{"formula": "low-density a-InGaZnO4 (ρ = 5.53 g/cm³)", "case": "O atom (bonded to 1 In, 1 Ga and 1 Zn; 2.66 Å from the defect) at an O vacancy (charge +2; the missing O was bonded to 2 Ga and 1 Zn; nearest metals Ga at 1.8 Å, Zn at 2.0 Å, Ga at 2.1 Å, Ga at 3.3 Å and Ga at 3.7 Å)", "xc": "r2SCAN", "remark": "such values missed their lab check; a learned potential made the glass", "nuclear quadrupole coupling constant C_Q of ¹⁷O [MHz]": -4.83, "asymmetry parameter η of the electric field gradient tensor": 0.72}